{"compound": "α-cristobalite SiO2(101) with 4.9 single silanols per nm²", "system": "band of the O-H stretch of weakly hydrogen-bonded OH bonded to Hf and Si (one mode per cell) at the reacting site after the step Ge-O-H* + Hf(NMe2)4 → Ge-O-Hf(NMe2)3* + HNMe2 (earlier: GeCl4 binds at O-H and loses Cl as HCl, then H2O replaces the grafted group's Cl with OH, releasing HCl (three times)), 1.6 nm² cell", "method": "r²SCAN+rVV10", "remark": "the product may have lower forms", "mean internuclear distance r of the bonds taking part in the stretch [Å]": 0.970, "longitudinal Cartesian force constant between the bonded atoms [eV/Å²]": 46.2, "hydrogen-bonding distance r(H···O) [Å]": 2.44}
{"compound": "clean (110) surface of molybdenum", "system": "band of the rock of CH3 bonded to N (2 modes per cell) at the reacting site after the step NMe2* → NMe* + CH3* (earlier: NMe2 is adsorbed alone), 1.1 nm² cell", "method": "PBEsol", "remark": "such values missed their lab check in r2SCAN+rVV10; the product may have lower forms", "harmonic band position averaged over modes with intensities as weights [1/cm]": 1054}
{"compound": "Pca2_1 Hf0.5Zr0.5O2(111) ferroelectric capacitor with Ir(111) electrodes under short-circuit boundary conditions", "system": "6 cation planes thick, ordered alloy, fcc Ir strained to fit the film, abrupt single-domain model, polarization counted from cubic fluorite, with 1/2 O removed and 1/2 F added for each outermost cation at its top interface, polarized away from the top interface", "method": "RPBE on r²SCAN+rVV10 geometries", "remark": "not checked against measurements", "top-interface n-type SBH change from its stoichiometric value [eV]": -0.29}
{"compound": "gas-phase dissociative electron attachment e⁻ + As(NEt2)2(OH) → As(NEt2)(OH)⁻ + NEt2", "method": "PBE0-D3(BJ)//ωB97X-D3(BJ)", "remark": "not checked against measurements", "0 K thermochemical limit for the reaction [eV]": 1.57}
{"compound": "SiI2CH3(a) → SiICH3(a) + I(a) step on the C49-TiSi2(021) slab terminated by Si (bulk cell with a < c < b)", "method": "optB88-vdW//rev-vdW-DF2", "remark": "not checked against measurements", "ΔE_rxn (species adsorbed separately) [eV]": -0.67}
{"compound": "surface step Zr(C2H4)Br3* → ZrBr3* + C2H4* on Al-terminated ZrAl3(110) with the D0₂₃ structure", "method": "optB88-vdW//rev-vdW-DF2", "remark": "this method puts whole depositions too far uphill", "ΔE_rxn (species adsorbed separately) [eV]": 0.47}
{"compound": "P on Si's site with added H near the interface of SiO2 on Si0.75Ge0.25(001) strained to Si", "system": "3.5 Å into the Si0.75Ge0.25 from interface 1", "method": "HSE06", "remark": "one site in one model", "net spin moment, q = +1 [μ_B]": 1, "largest Hirshfeld-projected spin on any one atom, an P atom, charge state +1 [μ_B]": 0.35}
{"compound": "regular Si-O bond near the a-La2O3/a-SiO2 interface", "system": "2.7 Å into the amorphous SiO2 from interface 1, total charge 0, reaction: Si-O + NH3 → Si-NH2 + H-O", "method": "HSE06 + transition-state theory with a kT/h prefactor", "remark": "one path at one site in one model; not checked against measurements", "decadic logarithm of the forward rate constant in 1/s, corrected for zero-point energy, at 125 °C": -17.8, "decadic logarithm of the forward rate constant in 1/s, corrected for zero-point energy, at 400 °C": -5.0, "log10 kr (s⁻¹, ZPE-corrected, T = 125 °C)": -19.3, "log10 kr (s⁻¹, ZPE-corrected, T = 400 °C)": -5.9}
{"compound": "hydroxylated bixbyite In2O3(111), with 3.4 bridging OH per nm²", "system": "N atom (in C8H24N4Ta; bonded to 2 C and Ta; accepting an H bond from O; one of 2 alike) of the adsorbed product of the step O-H* + Ta(NMe2)5 → O-Ta(NMe2)4* + HNMe2, coverage 0.56 per nm²", "method": "r²SCAN ΔSCF on r²SCAN+rVV10 geometries", "remark": "its lab check passed, but had no case like this; the product may have lower forms", "N 1s BE (vs. E_vac of the adsorbate-free surface, one-point calibration to experiment) [eV]": 402.33}
{"compound": "V_Si near the interface of SiO2 on the 4H polytype of SiC, (1-100) face", "system": "5.6 Å into the 4H-SiC from interface 2, at a site bonded to 4 C", "method": "HSE06", "remark": "one site in one model; this method missed its lab check", "thermodynamic charge-state transition energy (-2/-3) measured from the valence band top of amorphous SiO2 [eV]": 5.33, "trap depth below the conduction band of amorphous SiO2, -2/-3 transition [eV]": 2.14}
{"compound": "TiC", "space_group": "Fm-3m", "system": "dissolved Ca, rich limits set by the pure elements or spontaneous vacancies, ignoring other compounds", "method": "RPBE on r²SCAN geometries", "remark": "the same calculation in r2SCAN missed its lab check; this route is in doubt", "activation energy for Ti-vacancy-mediated diffusion at equilibrium under Ti-rich conditions, referenced to the most stable site [eV]": 6.69, "Q (V_Ti mechanism, equilibrium, C-rich, from the most stable site) [eV]": 6.19}
{"compound": "O/W(211) (single adatom)", "method": "transition-state theory on PBEsol", "remark": "the same calculation in r2SCAN+rVV10 missed its lab check on barriers", "jump rate per path along the easiest diffusion direction at 25 °C [s⁻¹]": 0.00030, "jump rate per path along the easiest diffusion direction at 100 °C [s⁻¹]": 0.64, "jump rate per path along the easiest diffusion direction at 250 °C [s⁻¹]": 4000, "jump rate per path along the easiest diffusion direction at 400 °C [s⁻¹]": 510000}
{"compound": "ordered Ga0.75Al0.25P", "space_group": "P-43m, cubic", "system": "point defect Nb_{Al}, an ordered alloy", "method": "G0W0 from r²SCAN + r²SCAN relaxation energies", "remark": "less sure for a partly filled d or f shell; a charge may not be stable; not converged with the cell's size; not checked against measurements", "(+/2+) CTL above the VBM [eV]": 0.41}
{"compound": "reactant complex (RC) of the protolysis Ta(NH2)I4(g) + NH3(g) → Ta(NH2)2I3(g) + HI(g)", "system": "singlet", "method": "PW6B95-D3(BJ)//ωB97X-D3(BJ)", "remark": "not checked against measurements", "relative enthalpy at 298 K (vs. separated reactants) [kJ mol⁻¹]": -94.6}
{"compound": "4H-silicon carbide", "space_group": "P63mc, hexagonal", "system": "(O_{i} + H_{i}) complex, net spin 1 μB at charge 0 and 0 μB at charge -1, in a metastable form at charge -1", "method": "HISS", "remark": "one charge is never the lowest (negative U); such values missed their lab check", "ΔE_rel at q = 0, initial geometry q = -1 [eV]": 0.77, "dimensionless Huang–Rhys coupling constant S for the defect relaxing in charge state 0 from its charge -1 geometry": 20, "1D effective phonon energy ħΩ, charge 0, 0/-1 CCD [meV]": 35, "ΔE_rel at q = -1, initial geometry q = 0 [eV]": 0.54, "dimensionless Huang–Rhys coupling constant S for the defect relaxing in charge state -1 from its charge 0 geometry": 11, "1D effective phonon energy ħΩ, charge -1, 0/-1 CCD [meV]": 43}
{"compound": "amorphous In-Ga-Zn oxide (In:Ga:Zn = 2:3:1)", "system": "O atom (neighbours Ga at 1.87 Å (which has 4 O), Ga at 1.90 Å (5 O), In at 2.16 Å (3 O); 2.65 Å from the defect) at an O vacancy with one H 2.3 Å away (charge 0; as H on metal; the missing O was bonded to 2 In and 1 Ga; the metals nearest to the vacant site are Ga at 1.7 Å, In at 1.8 Å, In at 2.5 Å, Ga at 2.9 Å and Zn at 3.1 Å)", "method": "r2SCAN", "remark": "not checked against measurements; a learned potential made the glass; this form is never the stable one in HSE06", "¹⁷O isotropic hfcc [MHz]": -63.2, "¹⁷O hyperfine tensor eigenvalue closest to zero [MHz]": -56.5, "intermediate-magnitude ¹⁷O A-tensor principal component [MHz]": -56.6, "largest-magnitude principal component of the oxygen-17 hyperfine interaction [MHz]": -76.4}
{"compound": "the aqueous cleavage of the Ga-N bond of Ga(NH2)2(NH3)-NHGa(NH2)2(NH3) (a cluster model of GaN) by HF", "system": "3 further explicit waters, etchant at 1 mol/L, a path on which the metal first binds the new group", "method": "ωB97M-V/SMD//B3LYP-D4", "remark": "this method missed its lab check; the metal has fewer neighbors than in many solids, so may react far more easily than its film; the metal may hold too few waters; ωB97M-V's barriers on metals are below measured ones; forms with a further bridge, which can be much lower, were left out", "gas-phase electronic component of the free-energy barrier at 25 °C [kJ mol⁻¹]": 117.9, "continuum solvation component of the Gibbs free energy barrier at 25 °C [kJ mol⁻¹]": -47.3, "ZPE part of the Gibbs barrier (25 °C) [kJ mol⁻¹]": -7.4, "thermal correction to ΔH‡ at 25 °C (ZPE not included) [kJ mol⁻¹]": 1.8, "−TΔS contribution to ΔG‡ at 25 °C [kJ mol⁻¹]": -5.8}
{"compound": "gaseous Ce2(OtBu)8 in the saturated vapor over solid Ce2(OtBu)8", "system": "molecular crystal, space group P21/c, 2 formula units per primitive cell", "method": "r²SCAN+rVV10//rev-vdW-DF2", "remark": "the same calculation in rev-vdW-DF2 missed its lab check on differences between like compounds; melting and decomposition are ignored; a very soft mode may overstate the entropy and pressure", "mole fraction x at the 1 Torr vapor-pressure temperature": 0.00036}
{"compound": "WZ AlN(0001) between (0001)-oriented ruthenium plates with no voltage across them", "system": "8 cation planes thick, hcp Ru strained to fit the film, abrupt single-domain model, with 2/3 N added for each outermost cation at its top interface, polarized away from the top interface", "method": "LDA on r²SCAN+rVV10 geometries", "remark": "not checked against measurements; sensitive to the k-mesh in the reference capacitor", "top-interface n-type SBH change from its stoichiometric value [eV]": -1.14}
{"compound": "amorphous Na2Si2O5", "system": "reaction Na-O + HF → Na-F + H-O of one molecule with one Na-O bond, at one 2.24 Å bond picked as typical, with the attacked Na bonded to 5 O, and the leaving O to 1 Si and 4 Na at angles of 96°, 99°, 101° and 170° to the bond", "method": "PBE0-D3(BJ) on r²SCAN+rVV10 geometries", "remark": "a learned potential made the glass; the molecule falls apart with no barrier; the attacked bond doesn't fully break", "calculated band gap Eg of the simulation cell (Γ point, product) [eV]": 6.10}
{"compound": "the reaction MoOCl4* + SiI3* → MoOCl3* + SiClI3* on Si-terminated Mo5Si3(110)", "method": "RPBE//rev-vdW-DF2", "remark": "a much lower path may exist; the path's real top is probably higher; only an estimate, as no saddle converged", "activation energy Ea (reference: reactants adsorbed separately) [eV]": 1.70}
{"compound": "one zirconium atom on an unsupported GaSe monolayer with one selenium vacancy on the upper side", "system": "at its deepest site", "method": "r²SCAN+rVV10", "remark": "a lower state that displaces an atom of the sheet isn't counted", "out-of-plane position relative to the sheet centre plane [Å]": 0.17, "Bader charge on the Zr atom [e]": 1.31, "local magnetic moment on the Zr atom from Hirshfeld partitioning [μ_B]": 0.00, "total magnetic moment [μ_B]": 0.0, "minimum Zr–Ga distance [Å]": 2.61, "minimum Zr–Se distance [Å]": 2.85}
{"compound": "gaseous TiH3(SH)", "system": "name: trihydrido(sulfanyl)titanium", "method": "binary-encounter-Bethe (BEB) theory on G0W0 levels//ωB97X-D3(BJ)", "remark": "not checked against measurements", "total electron impact ionisation cross-section at 12 eV [Å²]": 0.400, "total electron impact ionisation cross-section at 15 eV [Å²]": 2.01, "total electron impact ionisation cross-section at 20 eV [Å²]": 4.47, "total electron impact ionisation cross-section at 30 eV [Å²]": 7.38, "total electron impact ionisation cross-section at 50 eV [Å²]": 9.25, "total electron impact ionisation cross-section at 70 eV [Å²]": 9.47}
{"compound": "CC(O)CHC(O)O* → OC(O)CHCO* + C* on Pt(111)", "method": "rev-vdW-DF2", "transition-state C–C bond length for the bond being broken [Å]": 1.98, "TS imaginary mode frequency with a frozen slab (absolute value) [1/cm]": 331, "net QTAIM charge on the adsorbate in the transition state [e]": -0.67, "ZPE correction to Ea,fwd [eV]": -0.06}